First-principles data

BeZn3Te3S (R3m) | r2SCAN meta-GGA | electron effective mass 0.26 m_e
tetragonal Ba1 Cl4 Sn1 (P4/mmm) | SCAN | electron effective mass 0.46 m_e